Calculations on an O atom (bonded to 2 In and 1 Ga at 1.81 to 2.14 Å) in InGaZnO$_4$ (amorphous, low density, 5.53 g/cm³) (undefected host, quenched structure no. 1) with DFT (r2SCAN) (remark: such values missed their lab check; a learned potential made the glass) yield a quadrupole coupling C_Q of ¹⁷O of 4.84 MHz and a field-gradient asymmetry η of 0.68.